Relaxed structures from a DFT study of interstitial H near the interface of SiO2 on GaN(1-100)

They can include metastable forms and reference structures, such as a clean host or a free molecule. Learned potentials proposed many of the starting structures, and made any amorphous part.

A periodic cell (Ga80H5N80O70Si35, charge -1), relaxed in r2SCAN:
270
Lattice="12.7344 0 0 0 10.3688 0 -0.7418 0.9081 25.2844" pbc="T T T"
N 10.889 4.711 0.413
Ga 10.903 2.737 0.594
N 4.57 4.851 0.625
Ga 1.389 8.052 0.61
N 10.848 9.898 0.646
N 1.461 10.043 0.598
Ga 1.401 2.804 0.688
N 7.708 4.618 0.689
N 1.392 4.757 0.667
Ga 10.929 7.944 0.655
Ga 7.736 8.025 0.692
Ga 4.591 2.893 0.805
Ga 4.547 8.069 0.805
N 4.62 10.024 0.824
Ga 7.73 2.708 0.947
N 7.695 9.996 0.898
Ga 12.517 0.246 1.5
Ga 9.332 5.37 1.547
Ga 12.478 5.431 1.474
N 12.508 2.196 1.571
Ga 2.965 5.489 1.597
N 9.337 7.319 1.623
N 12.545 7.384 1.587
Ga 9.344 0.22 1.726
Ga 2.983 0.291 1.694
N 2.98 2.242 1.681
N 9.403 2.164 1.724
Ga 6.168 5.435 1.654
N 2.917 7.43 1.671
N 6.158 7.378 1.681
Ga 6.146 0.275 1.838
N 6.11 2.215 1.832
N 12.5 4.792 3.345
Ga 12.507 2.83 3.418
N 2.969 4.817 3.43
N 9.342 4.781 3.414
Ga 12.528 8.013 3.428
N 12.524 9.977 3.37
Ga 9.369 2.829 3.524
Ga 2.964 2.861 3.506
N 6.151 4.809 3.49
Ga 2.938 8.031 3.505
Ga 6.155 8.006 3.525
Ga 9.346 7.977 3.468
N 9.347 9.935 3.522
N 2.963 9.988 3.496
Ga 6.147 2.86 3.611
N 6.146 9.955 3.606
Ga 1.348 5.433 4.343
Ga 10.94 5.425 4.35
Ga 10.959 0.228 4.383
Ga 1.349 0.254 4.374
N 1.353 2.21 4.374
N 7.772 2.194 4.447
N 10.958 2.185 4.407
Ga 4.545 5.449 4.404
Ga 7.765 5.428 4.401
N 1.352 7.385 4.409
N 4.537 7.394 4.419
N 7.759 7.372 4.417
N 10.953 7.374 4.384
Ga 7.767 0.235 4.457
Ga 4.537 0.254 4.46
N 4.535 2.208 4.453
Ga 1.358 2.837 6.222
Ga 10.937 2.834 6.241
N 1.359 4.793 6.185
N 4.559 4.799 6.231
N 7.758 4.791 6.237
N 10.929 4.789 6.193
Ga 10.951 8.011 6.238
N 1.363 9.974 6.206
N 10.945 9.965 6.216
Ga 4.55 2.846 6.277
Ga 7.764 2.838 6.28
Ga 1.366 8.018 6.255
Ga 4.541 8.02 6.271
Ga 7.753 8.013 6.263
N 4.543 9.97 6.267
N 7.755 9.966 6.271
N 2.947 2.193 7.136
N 12.514 2.19 7.149
Ga 2.949 5.432 7.14
N 9.359 7.375 7.149
N 6.158 2.2 7.163
N 9.355 2.198 7.182
Ga 6.157 5.43 7.168
Ga 9.356 5.423 7.171
Ga 12.511 5.426 7.151
N -0.204 7.378 7.196
N 2.948 7.384 7.195
N 6.143 7.381 7.163
Ga 2.944 10.608 7.164
Ga 6.146 10.612 7.165
Ga 9.36 10.61 7.16
Ga 12.523 10.604 7.16
Ga -0.226 2.835 8.986
Ga 2.955 2.834 8.969
Ga 6.159 2.848 9.003
Ga 9.347 2.844 9.034
N -0.232 4.788 8.975
N 2.956 4.788 8.954
N 6.158 4.798 9.002
N 9.356 4.791 9.008
Ga 6.133 8.016 9.011
Ga 9.366 8.017 8.987
N -0.217 9.952 8.979
N 2.957 9.957 8.979
N 6.14 9.969 8.977
N 9.349 9.975 8.98
Ga -0.186 8.002 9.066
Ga 2.949 8.011 9.068
N 1.367 2.142 9.832
N 4.559 2.191 9.865
N 7.741 2.215 9.945
Ga 1.367 5.421 9.911
Ga 4.534 5.434 9.921
Ga 7.762 5.409 9.949
N 7.758 7.363 9.853
N 10.939 7.364 9.935
Ga 1.373 10.561 9.92
Ga 4.544 10.6 9.908
Ga 7.734 10.628 9.871
Ga 10.94 10.621 9.908
N 10.935 2.211 9.95
Ga 10.945 5.407 9.998
N 4.548 7.388 9.976
N 1.395 7.375 10.079
Ga 1.376 2.812 11.626
Ga 7.765 8.031 11.645
Ga 4.527 2.882 11.671
N 1.35 4.721 11.654
N 4.497 4.828 11.723
N 1.38 9.915 11.734
N 4.536 9.951 11.711
N 7.718 9.98 11.663
N 10.924 9.959 11.707
Ga 7.715 2.85 11.812
Ga 10.967 2.888 11.807
N 7.776 4.788 11.803
N 10.959 4.824 11.848
Ga 4.577 8.014 11.849
Ga 10.931 8.01 11.757
Ga 1.396 8.005 12.032
N 2.953 2.176 12.512
N -0.161 2.091 12.607
N 9.342 2.164 12.641
N 6.253 7.33 12.614
N 9.304 7.428 12.648
Ga 6.127 10.553 12.645
Ga 9.319 10.602 12.582
N 6.095 2.141 12.695
Ga 6.105 5.366 12.667
Ga -0.213 10.513 12.668
Ga 2.959 10.578 12.699
Ga 2.779 5.432 12.827
Ga 9.368 5.441 12.805
Ga -0.03 5.403 12.934
N -0.313 7.396 12.864
N 3.139 7.44 13.109
H 9.351 2.433 13.627
H 1.337 5.915 13.812
Si 2.945 2.771 14.168
O 3.113 4.338 14.215
O 6.015 4.376 14.197
Si 9.21 8.196 14.247
O 6.092 9.551 14.176
O 9.156 9.793 14.179
H 2.847 10.243 14.173
Si 0.021 2.664 14.251
Si 5.772 2.801 14.312
O -0.387 4.195 14.294
Si 6.376 7.979 14.251
O -0.213 9.64 14.278
Si 12.135 8.102 14.488
O 9.383 5.066 14.598
O 4.322 2.198 14.804
O 1.523 2.282 14.78
Si 3.643 7.522 14.874
O 7.827 7.628 14.905
O 10.594 7.779 14.946
O 5.218 7.103 14.963
O 11.695 1.77 15.088
O 6.737 2.146 15.402
O 0.145 7.402 15.742
O 3.697 8.948 15.699
O 2.868 6.479 15.842
Si 9.338 4.692 16.152
O 10.318 3.454 16.502
Si 11.349 2.249 16.58
O 7.881 4.151 16.586
Si 7.26 2.697 16.819
O 8.22 1.47 17.184
O -0.023 2.757 17.279
O 9.677 5.824 17.262
Si 3.905 9.184 17.298
Si 0.096 7.61 17.354
O 10.768 1.019 17.455
Si 2.788 6.438 17.467
O 0.416 9.186 17.558
O 2.815 10.323 17.685
O 1.242 6.607 17.92
O 6.229 2.915 18.031
O 3.624 7.732 17.984
O 5.3 9.639 18.017
Si 9.348 1.086 18.224
O 3.416 5.118 18.164
O 11.486 7.328 18.196
Si 1.439 10.011 18.48
Si 10.138 6.545 18.621
Si 0.408 2.527 18.812
O 9.023 10.039 18.852
O 0.802 0.988 19.059
O 1.622 3.493 19.111
O 8.938 7.511 19.122
O 9.4 2.264 19.34
Si 3.088 4.039 19.337
O 4.122 2.808 19.395
Si 5.711 2.56 19.506
Si 5.631 9.854 19.615
O 1.812 9.03 19.687
O 11.946 2.943 19.798
O 6.035 1.029 19.87
O 10.45 5.624 19.947
Si 8.55 8.888 19.855
O 6.935 8.977 20.069
Si 10.58 2.402 20.442
O 4.306 9.564 20.528
O 6.379 3.451 20.698
O 3.123 4.679 20.814
Si 2.903 8.785 20.83
O 3.285 7.237 20.895
O 10.859 0.91 20.968
O 8.162 5.353 21.149
O 5.47 5.849 21.215
O 9.421 9.065 21.232
Si 9.763 5.096 21.324
O 10.073 3.511 21.498
Si 6.683 4.808 21.52
Si 3.869 5.9 21.519
O 12.057 8.992 21.778
Si 10.702 9.902 21.8
O 2.063 9.155 22.153
O 10.35 5.777 22.709
Si 0.581 9.299 22.792
O 6.689 4.683 23.146
O 3.474 5.813 23.101
O 0.313 10.887 23.113
O 10.527 10.419 23.318
O 2.629 0.907 23.842
O 8.211 11.059 23.819
O 8.265 6.605 23.934
O 5.428 11.092 23.884
Si 9.871 6.474 24.102
O 5.627 6.825 24.119
Si 6.893 5.853 24.24
O 0.543 8.439 24.157
Si 9.746 1.041 24.287
Si 1.093 1.301 24.261
O 10.097 2.606 24.362
O 0.785 2.865 24.364
Si 4.035 6.637 24.363
O 10.429 7.936 24.368
Si 6.862 1.186 24.544
Si 4.03 1.317 24.501
O 4.076 2.913 24.543
O 3.48 8.12 24.515
H 7.043 8.737 24.467
O 6.957 2.76 24.662
H 0.682 6.005 24.986

A periodic cell (Ga80H5N80O70Si35, charge -1), relaxed in r2SCAN:
270
Lattice="12.7344 0 0 0 10.3688 0 -0.7418 0.9081 25.2844" pbc="T T T"
N 10.884 4.715 0.498
Ga 10.903 2.737 0.611
N 4.574 4.847 0.622
Ga 1.391 8.05 0.608
N 1.463 10.041 0.603
Ga 1.401 2.804 0.685
N 7.713 4.62 0.716
N 1.388 4.758 0.672
Ga 7.74 8.026 0.698
Ga 10.934 7.951 0.676
N 10.853 9.899 0.651
Ga 4.594 2.892 0.8
Ga 4.55 8.065 0.797
N 4.622 10.021 0.827
Ga 7.731 2.708 0.95
N 7.698 9.994 0.909
Ga 12.522 0.246 1.5
Ga 12.485 5.436 1.5
N 12.514 2.195 1.579
Ga 9.327 5.375 1.583
Ga 2.968 5.488 1.587
N 9.338 7.324 1.64
N 12.555 7.388 1.604
Ga 9.347 0.219 1.727
Ga 2.986 0.29 1.692
N 2.981 2.242 1.679
N 9.401 2.162 1.733
Ga 6.166 5.435 1.654
N 2.922 7.429 1.67
N 6.158 7.378 1.683
Ga 6.147 0.275 1.839
N 6.109 2.213 1.833
Ga 12.513 2.83 3.42
N 2.971 4.818 3.426
N 9.344 4.781 3.44
N 12.509 4.792 3.364
Ga 12.535 8.019 3.435
N 12.529 9.981 3.377
Ga 9.371 2.829 3.528
Ga 2.967 2.863 3.5
N 6.151 4.809 3.493
Ga 2.942 8.033 3.5
Ga 6.158 8.008 3.522
Ga 9.35 7.982 3.476
N 9.352 9.938 3.528
N 2.966 9.99 3.497
Ga 6.148 2.861 3.608
N 6.149 9.956 3.61
Ga 1.357 5.437 4.343
Ga 10.964 0.232 4.385
Ga 1.354 0.258 4.373
N 1.36 2.212 4.376
N 7.773 2.193 4.445
N 10.963 2.187 4.41
Ga 7.763 5.43 4.398
Ga 10.947 5.427 4.356
Ga 4.545 5.451 4.397
N 1.36 7.388 4.414
N 4.54 7.395 4.419
N 7.76 7.374 4.421
N 10.958 7.377 4.391
Ga 7.77 0.235 4.456
Ga 4.54 0.256 4.456
N 4.535 2.209 4.452
Ga 1.365 2.841 6.218
Ga 10.942 2.835 6.238
N 1.367 4.796 6.185
N 4.557 4.801 6.227
N 7.76 4.79 6.229
N 10.939 4.79 6.198
Ga 10.957 8.015 6.237
N 1.369 9.98 6.21
N 10.953 9.968 6.221
Ga 4.553 2.848 6.27
Ga 7.767 2.837 6.271
Ga 1.373 8.025 6.252
Ga 4.547 8.024 6.264
Ga 7.758 8.016 6.261
N 4.546 9.973 6.267
N 7.762 9.967 6.274
N 2.952 2.2 7.138
N 12.522 2.195 7.147
Ga 2.952 5.437 7.134
Ga 6.162 5.433 7.144
Ga 12.521 5.432 7.143
N 6.161 2.199 7.153
N 9.358 2.196 7.174
Ga 9.357 5.425 7.152
N -0.197 7.384 7.198
N 2.955 7.389 7.193
N 6.147 7.383 7.159
N 9.366 7.377 7.151
Ga -0.206 10.61 7.16
Ga 2.95 10.615 7.159
Ga 6.152 10.612 7.16
Ga 9.366 10.61 7.161
Ga -0.224 2.837 8.977
Ga 2.964 2.839 8.965
Ga 6.169 2.843 8.986
Ga 9.345 2.834 9.021
N -0.216 4.793 8.972
N 2.955 4.796 8.957
N 6.166 4.794 8.969
N 9.355 4.784 8.981
Ga 6.145 8.018 9.004
Ga 9.373 8.018 8.988
N -0.204 9.966 8.986
N 2.96 9.971 8.979
N 6.147 9.966 8.973
N 9.358 9.972 8.986
Ga -0.18 8.019 9.058
Ga 2.958 8.027 9.054
N 1.372 2.178 9.844
N 7.765 7.36 9.848
N 4.57 2.184 9.853
N 7.74 2.207 9.934
N 10.938 2.195 9.927
Ga 4.559 5.44 9.864
Ga 7.766 5.406 9.92
Ga 10.933 5.415 9.94
Ga 1.37 5.454 9.899
N 10.953 7.371 9.942
Ga 1.384 10.584 9.927
Ga 4.555 10.594 9.902
Ga 7.739 10.623 9.873
Ga 10.948 10.607 9.92
N 4.551 7.39 9.968
N 1.403 7.398 10.064
Ga 1.379 2.87 11.627
Ga 7.782 8.021 11.645
Ga 4.566 2.843 11.66
N 1.364 4.83 11.701
N 4.561 4.799 11.656
N 7.77 4.774 11.746
N 1.397 9.929 11.738
N 10.95 9.945 11.736
N 4.54 9.954 11.713
N 7.728 9.972 11.662
Ga 7.72 2.841 11.807
Ga 10.941 2.858 11.772
N 10.922 4.798 11.763
Ga 4.579 8.021 11.841
Ga 10.95 7.989 11.78
Ga 1.415 8.01 12.007
N 2.957 2.22 12.494
N -0.158 2.143 12.59
N 9.342 2.158 12.62
Ga 2.987 5.403 12.637
Ga 6.155 5.367 12.634
N 6.249 7.326 12.6
Ga 9.325 10.61 12.599
N 6.101 2.134 12.719
Ga -0.221 5.357 12.741
N 9.319 7.398 12.653
Ga -0.187 10.55 12.682
Ga 6.145 10.542 12.663
Ga 2.969 10.611 12.705
Ga 9.334 5.373 12.84
N -0.232 7.317 12.89
N 3.099 7.359 13.09
H 9.358 2.557 13.573
Si 2.9 2.85 14.142
O 2.888 4.437 14.135
Si 0.043 2.741 14.233
O -0.155 4.327 14.236
O 5.925 4.41 14.154
Si 9.206 8.201 14.238
O 6.066 9.524 14.178
O 9.083 9.793 14.176
H 2.904 10.269 14.178
Si 5.758 2.835 14.332
Si 6.365 7.955 14.25
O -0.099 9.613 14.25
O 9.377 4.532 14.396
Si 12.196 8.095 14.492
O 1.521 2.277 14.756
O 4.27 2.327 14.798
O 5.201 7.067 14.94
Si 3.621 7.459 14.874
O 7.827 7.598 14.878
O 10.637 7.886 14.883
O 11.697 1.865 15.043
O 6.647 2.173 15.465
O 0.164 7.361 15.737
O 3.654 8.892 15.67
O 2.827 6.422 15.821
H 9.813 6.191 15.942
Si 9.403 4.821 16.2
O 7.873 4.241 16.379
O 10.435 3.565 16.484
Si 11.378 2.32 16.567
Si 7.316 2.822 16.793
O 8.283 1.589 17.134
O 0.072 2.709 17.235
Si 3.823 9.136 17.28
O 10.792 1.075 17.424
Si 0.004 7.473 17.365
Si 2.739 6.374 17.451
O 2.67 10.225 17.617
O 0.264 9.046 17.676
O 1.195 6.51 17.914
O 9.455 5.22 17.957
O 11.356 7.066 18.047
O 3.573 7.673 17.955
O 5.206 9.635 17.987
O 6.362 3.058 18.076
O 3.38 5.05 18.114
Si 9.362 1.101 18.184
Si 1.341 9.911 18.496
O 9.007 10.012 18.714
Si 0.429 2.465 18.786
Si 10.089 6.367 18.815
O 0.722 0.903 19.061
O 1.697 3.338 19.16
O 8.97 7.494 19.192
Si 3.119 4.006 19.334
O 9.395 2.179 19.395
O 4.226 2.849 19.419
Si 5.816 2.6 19.507
Si 5.626 9.878 19.563
O 11.943 2.964 19.705
O 1.829 8.969 19.696
O 6.093 1.039 19.77
Si 8.56 8.911 19.796
O 6.932 8.993 19.994
O 10.623 5.82 20.278
Si 10.623 2.394 20.421
O 4.305 9.64 20.509
O 6.473 3.402 20.769
O 3.125 4.736 20.771
Si 2.938 8.805 20.838
O 3.417 7.287 20.941
O 10.994 0.929 20.972
O 5.53 5.795 21.214
O 9.411 9.182 21.179
O 8.247 5.32 21.254
O 10.15 3.48 21.513
Si 9.85 5.073 21.47
Si 3.931 5.899 21.508
Si 6.755 4.779 21.562
O 12.055 8.977 21.789
Si 10.724 9.931 21.778
O 2.071 9.162 22.151
Si 0.586 9.288 22.79
O 10.396 5.637 22.916
O 3.525 5.791 23.09
O 0.314 10.874 23.123
O 6.71 4.692 23.194
O 10.525 10.428 23.306
O 2.631 0.902 23.847
O 8.214 11.056 23.831
O 5.431 11.082 23.891
O 8.285 6.631 23.992
O 5.645 6.843 24.146
Si 9.885 6.461 24.199
O 0.56 8.429 24.159
Si 9.751 1.042 24.284
Si 1.095 1.295 24.262
Si 6.911 5.871 24.269
O 10.092 2.609 24.38
O 0.786 2.859 24.367
Si 4.05 6.631 24.355
O 10.46 7.925 24.412
Si 6.863 1.18 24.55
Si 4.032 1.313 24.502
O 4.079 2.908 24.542
O 3.479 8.109 24.511
H 7.055 8.751 24.474
O 6.952 2.752 24.672
H 0.666 6.01 24.992

A periodic cell (Ga80H5N80O70Si35, charge +1), relaxed in r2SCAN:
270
Lattice="12.7344 0 0 0 10.3688 0 -0.7418 0.9081 25.2844" pbc="T T T"
N 10.901 4.723 0.429
Ga 10.908 2.748 0.598
N 4.581 4.848 0.626
Ga 1.396 8.057 0.601
N 10.854 9.909 0.644
N 1.464 10.046 0.595
Ga 1.407 2.808 0.682
N 7.724 4.626 0.704
N 1.399 4.761 0.668
Ga 7.742 8.027 0.692
Ga 10.937 7.956 0.653
Ga 4.597 2.891 0.798
Ga 4.554 8.067 0.792
N 4.624 10.022 0.824
Ga 7.734 2.711 0.943
N 7.7 9.994 0.904
Ga 12.523 0.253 1.492
Ga 12.489 5.44 1.474
N 12.514 2.202 1.573
Ga 9.344 5.379 1.552
Ga 2.974 5.491 1.587
N 9.347 7.326 1.627
N 12.554 7.392 1.589
Ga 9.348 0.225 1.722
Ga 2.988 0.292 1.686
N 2.984 2.243 1.68
N 9.407 2.169 1.727
Ga 6.174 5.437 1.651
N 2.925 7.432 1.667
N 6.162 7.379 1.682
Ga 6.149 0.277 1.834
N 6.114 2.216 1.833
Ga 12.511 2.835 3.411
N 2.972 4.821 3.432
N 9.347 4.786 3.424
N 12.506 4.798 3.352
Ga 12.533 8.021 3.421
N 12.527 9.984 3.374
Ga 9.37 2.834 3.519
Ga 2.967 2.865 3.497
N 6.152 4.812 3.495
Ga 2.942 8.036 3.494
Ga 6.157 8.01 3.517
Ga 9.35 7.984 3.463
N 9.35 9.941 3.526
N 2.965 9.992 3.497
Ga 6.147 2.863 3.604
N 6.147 9.959 3.61
Ga 1.354 5.441 4.333
Ga 10.946 5.432 4.342
Ga 7.767 0.239 4.449
Ga 10.962 0.236 4.375
Ga 1.352 0.261 4.364
N 1.357 2.217 4.378
N 7.773 2.197 4.449
N 10.961 2.192 4.41
Ga 7.766 5.434 4.386
Ga 4.546 5.454 4.396
N 1.357 7.391 4.412
N 4.539 7.398 4.423
N 7.761 7.377 4.42
N 10.958 7.381 4.388
Ga 4.538 0.258 4.452
N 4.535 2.213 4.458
Ga 1.359 2.847 6.21
Ga 10.935 2.841 6.23
N 1.362 4.802 6.191
N 4.555 4.806 6.241
N 7.755 4.796 6.234
N 10.932 4.797 6.201
Ga 1.369 8.03 6.242
Ga 10.952 8.021 6.226
N 1.364 9.985 6.212
N 10.945 9.974 6.223
Ga 7.759 2.842 6.266
Ga 4.547 2.853 6.269
Ga 4.542 8.029 6.26
Ga 7.753 8.022 6.251
N 4.54 9.979 6.275
N 7.752 9.972 6.277
N 2.944 2.207 7.148
Ga 2.947 5.445 7.132
Ga 6.158 5.439 7.146
Ga 9.35 5.433 7.141
Ga 12.516 5.44 7.132
Ga 9.357 10.616 7.148
Ga 12.523 10.617 7.147
N 6.156 2.206 7.169
N 9.35 2.203 7.182
N 12.514 2.203 7.152
N -0.202 7.39 7.201
N 2.948 7.396 7.202
N 6.143 7.388 7.168
N 9.361 7.384 7.155
Ga 2.943 10.621 7.157
Ga 6.143 10.618 7.158
Ga -0.232 2.846 8.967
Ga 2.951 2.848 8.963
Ga 6.153 2.848 8.991
Ga 9.328 2.843 9.011
N -0.225 4.804 8.984
N 2.948 4.806 8.974
N 6.161 4.802 8.998
N 9.341 4.795 8.996
Ga -0.184 8.031 9.043
Ga 2.951 8.038 9.049
Ga 6.133 8.028 8.998
Ga 9.361 8.03 8.976
N -0.213 9.978 8.988
N 2.948 9.982 8.994
N 6.134 9.977 8.989
N 9.341 9.984 8.989
N 1.355 2.19 9.859
N 4.553 2.196 9.873
N 10.922 2.211 9.931
Ga 7.755 5.419 9.92
Ga 10.925 5.431 9.912
Ga 1.364 5.47 9.892
Ga 4.55 5.453 9.874
N 7.758 7.368 9.861
N 10.946 7.38 9.946
Ga 1.37 10.595 9.928
Ga 4.54 10.605 9.91
Ga 7.726 10.635 9.869
Ga 10.935 10.62 9.894
N 7.729 2.224 9.961
N 4.542 7.402 9.982
N 1.393 7.413 10.08
Ga 1.36 2.877 11.627
Ga 7.753 8.05 11.636
Ga 4.534 2.852 11.667
N 1.353 4.843 11.713
N 4.553 4.812 11.686
N 4.517 9.976 11.74
N 7.709 9.99 11.675
N 10.934 9.97 11.72
Ga 7.69 2.829 11.82
Ga 10.918 2.851 11.751
N 7.777 4.78 11.817
N 10.905 4.809 11.784
Ga 4.565 8.041 11.838
Ga 10.958 8.03 11.755
N 1.372 9.957 11.761
Ga 1.413 8.039 12.002
N 2.924 2.249 12.527
N -0.196 2.171 12.615
N 9.324 2.158 12.647
Ga 2.979 5.444 12.642
N 6.242 7.34 12.61
N 9.318 7.427 12.649
Ga 9.311 10.59 12.586
N 6.068 2.146 12.742
Ga -0.2 5.41 12.693
Ga 6.125 5.387 12.666
Ga 9.344 5.481 12.696
Ga -0.217 10.56 12.685
Ga 2.945 10.634 12.729
Ga 6.121 10.551 12.676
N -0.25 7.348 12.906
N 3.092 7.393 13.098
H 9.357 2.406 13.637
O 2.821 4.494 14.148
Si -0.03 2.779 14.237
Si 2.852 2.908 14.156
O -0.378 4.372 14.239
O 6.003 4.41 14.201
O 6.118 9.538 14.201
O 9.152 9.78 14.188
H 2.846 10.317 14.21
Si 5.721 2.843 14.346
Si 6.368 7.961 14.258
Si 9.21 8.19 14.258
O -0.267 9.646 14.274
Si 12.139 8.1 14.515
H 10.852 4.757 14.569
O 9.862 4.972 14.676
O 1.446 2.383 14.776
O 4.222 2.403 14.829
O 5.198 7.079 14.943
Si 3.622 7.505 14.881
O 7.834 7.561 14.879
O 10.594 7.746 14.942
O 11.592 1.97 15.083
O 6.586 2.121 15.476
O 3.69 8.94 15.674
O 2.819 6.477 15.825
O 0.155 7.407 15.756
O 8.027 4.047 16.28
Si 9.489 4.655 16.321
Si 11.454 2.232 16.674
Si 7.323 2.681 16.784
O 10.567 3.574 16.797
O 8.331 1.479 17.072
O 0.17 2.55 17.276
Si 3.904 9.173 17.286
O 9.552 5.858 17.355
Si 0.096 7.612 17.38
O 10.812 0.985 17.454
Si 2.776 6.428 17.459
O 0.398 9.186 17.593
O 2.797 10.293 17.677
O 1.234 6.597 17.926
O 3.643 7.707 17.945
O 5.301 9.634 17.985
O 6.493 3.063 18.096
O 3.404 5.093 18.102
Si 9.373 1.068 18.205
O 11.461 7.308 18.16
Si 1.458 9.958 18.529
Si 10.13 6.575 18.7
O 8.982 10.036 18.814
Si 0.508 2.442 18.86
O 0.858 0.911 19.201
O 1.718 3.407 19.153
O 8.941 7.533 19.194
O 9.424 2.254 19.309
O 4.267 2.875 19.316
Si 3.161 4.04 19.317
Si 5.841 2.606 19.506
Si 5.635 9.883 19.584
O 11.97 2.932 19.705
O 1.861 8.913 19.665
O 6.111 1.047 19.761
Si 8.531 8.925 19.884
O 10.5 5.643 19.983
O 6.916 8.992 20.072
Si 10.622 2.398 20.405
O 4.296 9.655 20.49
O 6.464 3.409 20.769
O 3.181 4.722 20.768
Si 2.947 8.795 20.842
O 10.91 0.909 20.922
O 3.435 7.284 20.945
O 8.222 5.334 21.169
O 5.542 5.815 21.22
O 9.411 9.133 21.24
Si 9.818 5.086 21.36
O 10.146 3.501 21.475
Si 3.946 5.901 21.527
Si 6.75 4.789 21.562
O 12.06 8.996 21.775
Si 10.723 9.93 21.798
O 2.069 9.175 22.13
O 10.389 5.76 22.745
Si 0.591 9.306 22.785
O 3.519 5.784 23.097
O 0.322 10.893 23.103
O 6.746 4.685 23.181
O 10.544 10.466 23.303
O 2.633 0.903 23.842
O 8.217 11.057 23.823
O 8.291 6.628 23.948
O 5.432 11.082 23.884
Si 9.895 6.485 24.121
O 5.646 6.828 24.125
O 0.564 8.444 24.148
Si 9.747 1.06 24.286
Si 1.099 1.305 24.256
Si 6.921 5.872 24.259
O 10.085 2.627 24.364
O 0.789 2.868 24.362
Si 4.053 6.628 24.36
O 10.457 7.949 24.37
Si 6.864 1.18 24.545
Si 4.035 1.315 24.497
O 4.082 2.911 24.539
O 3.484 8.107 24.507
H 7.051 8.739 24.469
O 6.952 2.752 24.667
H 0.686 6.008 24.986
